Computed values

Formula; Space group; Case; Functional; Remark; Result
diamond-cubic Ge; Fd-3m; O(i)–C(Ge) complex, at the measured lattice, charge 0, atom: Ge with 1 O at 1.77 Å, 1 C at 2.05 Å and 2 Ge at 2.49 Å, 1.8 Å from the defect; PBEsol ΔSCF on r2SCAN geometries; "such values missed their lab check; one k-point can split like atoms by about 0.3 eV; it made Ge-O's shifts about four times too small"; Ge 2p core-level shift relative to the perfect crystal 0.47 eV
Pmn21-HfO2 (polar orthorhombic) as a freestanding (011) slab 5 cation layers thick; -; indexed on a 3.4 × 5.1 × 3.8 Å cell, with 4 H2O taken up on each face per 43 Å² cell, faces named by its polarization as cut; r2SCAN+rVV10; "not checked against measurements; the film left that phase as it relaxed, and what it became depends on the search"; "relaxation of the metal-layer spacing d_1,2 compared with the bulk crystal (first layer on the positive side of the polarization) 3.2 %; relaxation of the metal-layer spacing d_2,3 compared with the bulk crystal (first layer on the positive side of the polarization) 3.5 %; relaxation of the metal-layer spacing d_3,4 compared with the bulk crystal (first layer on the positive side of the polarization) 3.4 %; relaxation of the metal-layer spacing d_4,5 compared with the bulk crystal (first layer on the positive side of the polarization) 3.1 %"
uncharged aqueous species [WF5(H2O)]; -; octahedral, spin multiplicity 2; ωB97M-V/SMD//B3LYP-D4 with no outer waters; -; "E(HOMO) -9.066 eV; energy of the lowest unoccupied molecular orbital (which may be diffuse) -1.091 eV; Gibbs energy of solvation in a continuum solvent -96.3 kJ mol⁻¹; electric dipole moment 9.78 D"
β-Si3N4(0001) with 6.0 NH2 and 6.0 NH per nm²; -; reaction N-H* + SiH2Cl2 → N-SiH2Cl* + HCl (first ligand exchange), 1.50 nm² cell; transition-state theory on r2SCAN+rVV10; "this method missed its lab check on barriers; the products lie above the transition state; the saddle may be that of another motion"; "log10 of the rate constant in s⁻¹ from the adsorbed state at 300 °C 9.7; log10 of the rate constant in s⁻¹ from the adsorbed state at 400 °C 10.1"
GaAs; F-43m; Be substituting for Ga at the (111) coherent twin boundary, polar rotation twin boundary, defect charge -1, with respect to the same defect in the bulk on the lower-energy side; PBEsol on rescaled r2SCAN geometries (VASP); "not checked against measurements; uncertain by about 0.005 eV from the potential step across the fault"; "site energy at 1.2 Å from the fault center toward the anion face (hexagonal stacking) 0.031 eV; relative energy of the site with local cubic stacking 2.0 Å from the fault midplane on the cation-face side 0.011 eV; site energy at 4.5 Å from the fault center toward the anion face (cubic stacking) -0.001 eV"
dissociation of adsorbed RhF3 into adsorbed RhF2 and an adsorbed F atom on Si-terminated MnP-type RhSi(011) (axes b < a < c); -; -; harmonic transition-state theory on r2SCAN+rVV10//rev-vdW-DF2; "the same calculation in rev-vdW-DF2 missed its lab check on barriers; a reactant or product has no intact minimum; further bonds break past the saddle"; "log10 of the forward rate constant in s⁻¹ at 200 °C 12.1; log10 of the forward rate constant in s⁻¹ at 300 °C 12.2; log10 of the forward rate constant in s⁻¹ at 400 °C 12.4"
Σ49 (9-14)[11-2] symmetric tilt grain boundary in fcc Al; -; -; PBEsol + Landauer transport; the same calculation in r2SCAN missed its lab check; "RA product 0.330 fΩ m²; mean probability of electron backscattering at the interface 33.1 %; area-normalised Landauer conductance, G/A 1.004 ×10¹⁵ S/m²"
aqueous conversion of [Fe(NH2OH)(H2O)5]²⁺ (octahedral, quintet, ligand bound by 1 O on N, protonated at amine N) to [Fe(NH2OH)(H2O)5]²⁺ (octahedral, quintet, ligand bound by 1 O on NH, protonated at coordinated O on N); -; ligand, in any protonation state: hydroxylamine; ωB97M-V/SMD//B3LYP-D4 with no outer waters; not checked against measurements; Gibbs energy change under standard-state conditions at 25 °C 18.8 kJ mol⁻¹
decomposition of NH2N* to NH2* + N* on the Mo/N-terminated (001) surface of β-Mo2N; -; -; RPBE//rev-vdW-DF2; not checked against measurements; ΔE_rxn (species adsorbed separately) -1.75 eV
OH-terminated Cu2O(100) (5.6 bridging groups per nm², a model for native Cu oxide) relative to OH-terminated amorphous SiO2 (4.1 groups per nm²); -; initial uptake of WCl5 with no inhibitor, precursor partial pressure 10 Pa; transition-state theory on rev-vdW-DF2//r2SCAN+rVV10 (no better than guessing on published processes); "this method missed its lab check on sticking probabilities; first steps on ideal surfaces, not a film's selectivity; one patch of a glass that a learned potential made; the slab has a lower form; this approach missed its lab check on selectivity"; "log₁₀ of the uptake-rate ratio of oxidized Cu to SiO2 at 250 °C 1.3; log₁₀ of the uptake-rate ratio of oxidized Cu to SiO2 at 400 °C 2.0; log₁₀ of the uptake-rate ratio of oxidized Cu to SiO2 at 550 °C 2.3"
Σ9 (114)[1-10] symmetric tilt grain boundary in bcc W; -; -; LAK + Landauer transport; the same calculation in r2SCAN missed its lab check; "RA product 1.54 fΩ m²; mean probability of electron backscattering at the interface 54.1 %; area-normalised Landauer conductance, G/A 0.3515 ×10¹⁵ S/m²"
wurtzite AlN; -; La(Al), charge state 0, 1×10²⁰ defects per cm³; r2SCAN + T-matrix and Boltzmann transport; this method missed its lab check; "lattice thermal conductivity perpendicular to the c axis at 300 K 106 W/(m·K); lattice thermal conductivity along the c axis at 300 K 109 W/(m·K)"
alpha-Al2O3; R-3c; Mn on Al's site; r2SCAN; -; "d_min(Mn–O), q = -1 1.98 Å; off-center distance of the Mn dopant, charge state -1 0.19 Å"
HfZrO4; P-1; Zn(i), ordered alloy, chemical potentials referenced to the elemental phases; HSE06; "a lower state may be missing; not checked against measurements"; "formation energy with the Fermi level at midgap 1.71 eV; favoured charge state with the Fermi energy at the middle of the band gap 2 e; ΔEf(q = +2) with the Fermi energy at the VBM -3.74 eV; ΔEf(q = 0) with the Fermi energy at the VBM 4.86 eV"
a shorted capacitor of polar (Pca21) Hf0.5Zr0.5O2 (001) between Mo(110) electrodes; -; 8 cation planes thick, ordered alloy, bcc Mo strained to fit the film, abrupt single-domain model, polarization counted from cubic fluorite, with 1/2 O removed for each outermost cation at its top interface; PBEsol with a finer k-mesh on r2SCAN+rVV10 geometries; not checked against measurements; energy asymmetry between the polar states, E(Pup) − E(P_down) 0.15 J m⁻²
gaseous Rh(hfac)(C2H4)2; -; name: bis(ethylene)(hexafluoroacetylacetonato)rhodium; ωB97M-V//ωB97X-D3(BJ); -; "ΔE for cation relaxation from the neutral equilibrium structure -0.30 eV; anion relaxation energy (E_relaxed − E_neutral geometry) -0.37 eV"
free-standing (100) slab of tetragonal (P42/nmc) ZrO2 with 8 cation layers; -; indexed with a = 3.6 Å, b = 3.6 Å, c = 5.2 Å, 1 × (3 O → 2 N) per face per 37 Å² cell; one-shot HSE06 on r2SCAN+rVV10 orbitals and geometries; not checked against measurements; total energy of the corresponding bulk phase relative to the bulk m-phase (P21/c) 96.6 meV per cation
a single Rh adatom at an A step (with a square microfacet), with Co in every second site of its edge, of Rh(111); -; -; transition-state theory on PBEsol; "the same calculation in r2SCAN+rVV10 missed its lab check on barriers; the added element's arrangement is assumed; the prefactor is assumed, and may be tenfold off"; "step-down rate per path via exchange with a step-edge atom at 25 °C 6.4e+08 s⁻¹; step-down rate per path via exchange with a step-edge atom at 100 °C 3.3e+09 s⁻¹; step-down rate per path via exchange with a step-edge atom at 250 °C 2.2e+10 s⁻¹; step-down rate per path via exchange with a step-edge atom at 400 °C 6.2e+10 s⁻¹"
Cl-covered Si(110); -; "reaction SiH4(g) + Cl* → H* + SiH3Cl(g) (exchange with a surface group; the two bonds swap partners) at a surface Si atom, 1.25 nm² slab cell"; r2SCAN+rVV10; includes the strain of a crowded layer; "ZPE correction to the activation barrier, relative to the adsorbed state 0.02 eV; change in the transition-state energy on including ZPE, versus separated reactants 0.05 eV; ZPE(adsorbed state before reaction) − ZPE(separated reactants) 0.03 eV; zero-point energy correction to the reaction energy from the separated reactants to the separated products 0.03 eV"
OH-terminated amorphous SiO2 (4.1 OH nm⁻²); -; "MoCl5 adsorbed on a full inhibitor layer of methanesulfonic acid (bound by MeSO3H + OH* → CH3SO3* + H2O; 3.4 per nm²), lateral cell area: 1.45 nm²"; transition-state theory on r2SCAN+rVV10; "not checked against measurements; one patch of a glass that a learned potential made; the slab has a lower form; with estimated vibrations"; "Arrhenius desorption activation energy of the intact molecule at 400 °C 0.72 eV; log10(A_des / s⁻¹) for molecular desorption at 400 °C 17.6; base-10 logarithm of the rate constant for desorption of the intact molecule in s⁻¹ at 250 °C 10.6; base-10 logarithm of the rate constant for desorption of the intact molecule in s⁻¹ at 400 °C 12.2; base-10 logarithm of the rate constant for desorption of the intact molecule in s⁻¹ at 550 °C 13.2"
layered hexagonal (held flat) GaN; -; clamped to the wurtzite phase's (0001) plane at -3% biaxial strain; r2SCAN+rVV10; not checked against measurements; "cell parameter a 3.081 Å; lattice parameter c 5.868 Å"
clean Cu(111) surface; -; "surface Cu atom (bonded to 9 Cu, and to Cl of the adsorbate; 0.1 Å above the adsorbate-free surface's top heavy atom; one of 6 alike) beside reacted InCl3 (split into ClIn (on Cu) and 2 × Cl (on Cu)), coverage = 1.14/nm2"; RPBE ΔSCF on r2SCAN+rVV10 geometries; "its lab check passed, but had no case like this; other products may be lower"; "Fermi-referenced Cu 2p3/2 XPS binding energy calibrated to a single measured peak 932.56 eV; EB(Cu 2p3/2) − EB(substrate Cu 2p3/2) -0.25 eV"
clean Mo(110) surface; -; "surface Mo atom (bonded to 10 Mo, and to 2 C and Mg of the adsorbate; 0.2 Å above the adsorbate-free surface's top heavy atom; one of 2 alike) beside intact adsorbed MgCp2, coverage = 0.89/nm2"; RPBE ΔSCF on r2SCAN+rVV10 geometries; "its lab check passed, but had no case like this; partly dissociated, with a bond stretched by over 18%"; "Fermi-referenced Mo 3d5/2 XPS binding energy calibrated to a single measured peak 227.77 eV; EB(Mo 3d5/2) − EB(substrate Mo 3d5/2) -0.13 eV"
polar o-Hf0.5Zr0.5O2 co-doped with cation-site V (12.5%) and anion-site N (6.25%); -; zero stress, single Hf14Zr14V4O60N4 SQS, single domain, axis 1 ∥ long axis, axis 3 ∥ P (fluorite reference); r2SCAN; "not checked against measurements; the polar phase is strongly distorted; uncertain, as one strain is very soft"; "d33 -4.2 pm/V; d31 -12.5 pm/V; d32 1.0 pm/V; d15 -14.8 pm/V; d24 7.9 pm/V"